Simulation summary

| Compound | System | Method | Remark | Result |
|---|---|---|---|---|
| a-SiO2 with a surface OH coverage of 4.1 per nm² | reaction C8H18O3P* + H2 → OctPO3H2 + H* at a full inhibitor layer of octylphosphonic acid (bound by OctPO3H2 + OH* → PC8H18O3* + H2O; 4.1 per nm²), 1.45 nm² of surface per supercell | rev-vdW-DF2//r²SCAN+rVV10 | r2SCAN+rVV10 missed its lab check on layers' densities and losses; one patch of a glass that a learned potential made; the reference surface relaxed to a lower form; the slab has a lower form | activation barrier (from the adsorbed state) 1.47 eV; transition-state energy (relative to the separated reactants) 1.42 eV; reaction energy (from the separated reactants to the adsorbed products) 0.70 eV; reaction energy (from the separated reactants to the separated products) 1.96 eV; desorption energy of the gaseous product 1.27 eV |
| bare Ru(0001) | reaction C2H5S* → C2H4 + SH* at a full inhibitor layer of diethyl sulfide (bound by Et2S → C2H5S* + C2H5*; 2.5 per nm²), 1.57 nm² cell | RPBE//r²SCAN+rVV10 | r2SCAN+rVV10 missed its lab check on layers' densities and losses; the reference surface relaxed to a lower form | activation barrier 1.30 eV; reaction energy (to the adsorbed products) 1.09 eV; reaction energy (to the separated products) 0.78 eV; desorption energy of the gaseous product -0.31 eV |
| bare amorphous Al2O3 | reaction Ru(tmm)(CO)3 → Ru(tmm)(CO)2* + CO (Ru(tmm)(CO)3 = tricarbonyl(trimethylenemethane)ruthenium), 1.11 nm² cell | ωB97M-V//r²SCAN+rVV10 | r2SCAN+rVV10 missed its lab check on barriers; one patch of a glass that a learned potential made; the adsorbed molecule has a nearly broken bond | activation barrier (from the adsorbed state) 1.19 eV |
| Si(110):H with one Si–H bond per top-layer atom | reaction Si-H* + Si3H8 → Si-SiH2(SiH3)* + SiH4, 1.25 nm² of surface per supercell | optB88-vdW//r²SCAN+rVV10 | r2SCAN+rVV10 missed its lab check on barriers | activation barrier (from the adsorbed state) 2.51 eV; transition-state energy (relative to the separated reactants) 2.02 eV |
| Co (0001), bare | reaction Ru(acac)2(CO)2 → Ru(acac)(CO)2* + acac* (Ru(acac)2(CO)2 = bis(acetylacetonato)dicarbonylruthenium), 1.47 nm² of surface per supercell | optB88-vdW//r²SCAN+rVV10 | r2SCAN+rVV10 missed its lab check on barriers; a higher saddle may lie on the way; crowded by its periodic images; the adsorbed molecule has a nearly broken bond | activation barrier (from the adsorbed state) 0.81 eV |
| a-Si3N4 surface at coverages of 4.3 nm⁻² for F and 4.3 nm⁻² for NH | reaction F* + Hf(MeCp)2Me(OMe) → OMe* + Hf(MeCp)2MeF (Hf(MeCp)2Me(OMe) = methoxo(methyl)bis(methylcyclopentadienyl)hafnium), 1.16 nm² of surface per supercell | optB88-vdW//r²SCAN+rVV10 | r2SCAN+rVV10 missed its lab check on barriers; a higher saddle may lie on the way; its edge-sharing tetrahedra may be unusually reactive; one patch of a glass that a learned potential made; the slab has a lower form | activation barrier (from the adsorbed state) 1.04 eV; transition-state energy (relative to the separated reactants) -0.17 eV |
| chlorine-passivated Si0.5Ge0.5(100)-(2×1) surface with a single Cl on every dimer atom | reaction Cl* + PH2(tBu) → H* + PH(tBu)Cl (PH2(tBu) = (tert-butyl)phosphine), 1.22 nm² of surface per supercell | optB88-vdW//r²SCAN+rVV10 | r2SCAN+rVV10 missed its lab check on barriers; a lower path may exist; a lower, reacted state exists; one random arrangement of the alloy | activation barrier (from the adsorbed state) 1.95 eV |
| wurtzite ZnO(0001) surface hydroxylated with 5.6 OH/nm² at bridging sites | reaction Ru(dmbd)(CO)3 → Ru(dmbd)(CO)2* + CO (Ru(dmbd)(CO)3 = tricarbonyl(2,3-dimethylbutadiene)ruthenium), 1.08 nm² of surface per supercell | r²SCAN+rVV10 | this method missed its lab check on barriers; a lower, reacted state exists; the polar slab has an unscreened field | activation barrier (from the adsorbed state) 1.33 eV |
| a-HfO2 with a surface OH coverage of 6.7 per nm² | reaction O-[C4H12NSi]* + Hf(OiPr)4 → O-Hf(OiPr)3* + [C4H12NSi]OiPr (Hf(OiPr)4 = tetraisopropoxohafnium) at a full inhibitor layer of bis(dimethylamino)dimethylsilane (bound by SiMe2(NMe2)2 + H* → SiC4H12N* + C2H7N; 1.7 per nm²), less one molecule per cell,, 1.19 nm² of surface per supercell | HSE06-D3(BJ)//r²SCAN+rVV10 | not checked against measurements; crowded by its periodic images; one patch of a glass that a learned potential made | activation barrier (from the adsorbed state) 1.61 eV |
| bare TiN(100) | reaction [C4H7O2]* + Ru(tmm)(CO)3 → [C4H7O2]Ru(tmm)(CO)2* + CO (Ru(tmm)(CO)3 = tricarbonyl(trimethylenemethane)ruthenium) at a full inhibitor layer of butanoic acid (bound by nPrCOOH → C4H7O2* + ½ H2; 5.6 per nm²), 1.78 nm² cell | r²SCAN+rVV10 | not checked against measurements; from a constrained structure, not a true saddle; its electronic state is in doubt | activation barrier (from the adsorbed state) 7.35 eV |
| clean TiSi2(001) with the C54 structure | reaction C2H5O* + H2 → EtOH + H* at a full inhibitor layer of ethanol (bound by EtOH → C2H5O* + H*; 5.1 per nm²), 1.57 nm² of surface per supercell | rev-vdW-DF2//r²SCAN+rVV10 | r2SCAN+rVV10 missed its lab check on layers' densities and losses; the reference surface relaxed to a lower form; the slab has a lower form; the surface rearranged as it relaxed | activation barrier (from the adsorbed state) 0.85 eV; transition-state energy (relative to the separated reactants) 0.81 eV |
| amorphous MoO3 surface bearing 4.1 OH groups per square nanometer, a model of the native oxide on Mo metal | reaction C4H10O3P* + H2O → BuPO3H2 + OH* at a full inhibitor layer of butylphosphonic acid (bound by BuPO3H2 + OH* → PC4H10O3* + H2O; 3.4 per nm²), 1.46 nm² of surface per supercell | rev-vdW-DF2//r²SCAN+rVV10 | r2SCAN+rVV10 missed its lab check on layers' densities and losses; from a constrained structure, not a true saddle; one patch of a glass that a learned potential made | activation barrier (from the adsorbed state) 1.26 eV; transition-state energy (relative to the separated reactants) 0.84 eV |
| clean NiSi(010) facet (space group No. 62 in the Pnma setting, shortest lattice vector b) | reaction HfCp(NMe2)3 → Hf(NMe2)3* + C5H5* (with further changes of bonds; HfCp(NMe2)3 = (cyclopentadienyl)tris(dimethylamido)hafnium), 1.13 nm² of surface per supercell | rev-vdW-DF2//r²SCAN+rVV10 | r2SCAN+rVV10 missed its lab check on barriers; a lower path may exist; crowded by its periodic images; other bonds change too; the slab has a lower form | activation barrier (from the adsorbed state) 1.38 eV; transition-state energy (relative to the separated reactants) -0.45 eV |
| Cu (111), bare | reaction 2 PC6H6O3* → PC6H6O2* + PC6H5O3* + HO* at a full inhibitor layer of phenylphosphonic acid (bound by PhPO3H2 → PC6H6O3* + ½ H2; 4.7 per nm²), 1.48 nm² of surface per supercell | optB88-vdW//r²SCAN+rVV10 | r2SCAN+rVV10 missed its lab check on layers' densities and losses | activation barrier 2.65 eV |
| Ge(100)-(2×1), with one H on each dimer atom | reaction Ge-H* + HfCl4 → Ge-Cl* + HfHCl3, 1.28 nm² cell | rev-vdW-DF2//r²SCAN+rVV10 | r2SCAN+rVV10 missed its lab check on barriers | activation barrier (from the adsorbed state) 1.08 eV; transition-state energy (relative to the separated reactants) 0.62 eV |
| hydroxylated m-ZrO2(-111) with 4.5 nm⁻² bridging OH, after O-H* + MoO2Br2 → O-MoO2Br* + HBr | reaction MoO2Br* + H2 → MoHO2* + HBr, 1.33 nm² of surface per supercell | HSE06-D3(BJ)//r²SCAN+rVV10 | not checked against measurements; the adsorbed and transition states count from slightly different forms of the surface; the reference surface relaxed to a lower form | activation barrier (from the adsorbed state) 1.62 eV |
| amorphous WO3, OH coverage 4.1 nm⁻² (native WOx model) | reaction O-H* + Mo(PhEt)2 → O-Mo(PhEt)(PhEt·H)* (Mo(PhEt)2 = bis(ethylbenzene)molybdenum), 1.46 nm² of surface per supercell | r²SCAN+rVV10 | this method missed its lab check on barriers; a lower path may exist; a spin crossing wasn't calculated; an electron probably moves on adsorption; one patch of a glass that a learned potential made; the adsorbed molecule is an ion; the path was followed in a higher electronic state | activation barrier (from the adsorbed state) 1.13 eV |
| Rh (111), bare | reaction C4H9S* → C4H8 + SH* at a full inhibitor layer of butanethiol (bound by BuSH → C4H9S* + ½ H2; 7.0 per nm²), 0.99 nm² of surface per supercell | r²SCAN+rVV10 | this method missed its lab check on layers' densities and losses; a higher saddle may lie on the way; a lower path may exist; r2SCAN+rVV10's magnetism here may be an artefact | activation barrier 2.36 eV |
| bare cubic TaN(100), distorted | reaction Ru(EtCp)(dmpd) → Ru(EtCp)* + dmpd* (Ru(EtCp)(dmpd) = (2,4-dimethylpentadienyl)(ethylcyclopentadienyl)ruthenium), 1.54 nm² cell | optB88-vdW//r²SCAN+rVV10 | r2SCAN+rVV10 missed its lab check on barriers; a higher saddle may lie on the way; a structure isn't fully relaxed; an unconfirmed saddle; crowded by its periodic images; its electronic state is in doubt; the adsorbed molecule has a nearly broken bond; the ideal slab's distortion is peculiar to this cell | activation barrier (from the adsorbed state) 1.83 eV |
| wurtzite CoO(0001) with 5.7 bridging OH per nm² (a model of cobalt's native oxide), carrying the product of Ru(dmbd)(CO)3 → Ru(dmbd)(CO)2* + CO | reaction Ru(dmbd)(CO)2* + H2 → Ru(dmbd)(CO)2(H2) (which leaves the surface), 1.40 nm² of surface per supercell | r²SCAN+rVV10 | not checked against measurements | activation barrier (from the adsorbed state) 1.13 eV; transition-state energy (relative to the separated reactants) 1.01 eV |
| W (110), bare | reaction SiMe2(tBu)(NMe2) → C8H20NSi* + H* (by C-H scission; SiMe2(tBu)(NMe2) = (tert-butyl)(dimethylamino)dimethylsilane), 1.13 nm² of surface per supercell | RPBE//r²SCAN+rVV10 | r2SCAN+rVV10 missed its lab check on barriers | activation barrier (from the adsorbed state) 0.55 eV; transition-state energy (relative to the separated reactants) 1.35 eV |
| amorphous Ta2O5 with 4.7 OH/nm², functionalized by O-H* + MoOF4 → O-MoOF3* + HF | reaction MoOF3* + H2 → MoHOF2* + HF, 1.27 nm² of surface per supercell | HSE06-D3(BJ)//r²SCAN+rVV10 | not checked against measurements; an unconfirmed saddle; one patch of a glass that a learned potential made; the precursor's own reaction is doubtful; the slab has a lower form | activation barrier (from the adsorbed state) 1.30 eV; transition-state energy (relative to the separated reactants) 1.22 eV |
| fully H-covered 4H-SiC(0001) with one adatom on each top Si site | reaction Si-H* + Hf(NEtMe)4 → Si-NEtMe* + HfH(NEtMe)3 (Hf(NEtMe)4 = tetrakis(ethylmethylamido)hafnium), 1.56 nm² of surface per supercell | rev-vdW-DF2//r²SCAN+rVV10 | r2SCAN+rVV10 missed its lab check on barriers; a lower path may exist; on the hexagonally stacked one of this polytype's two terraces | activation barrier (from the adsorbed state) 2.63 eV; transition-state energy (relative to the separated reactants) 2.00 eV |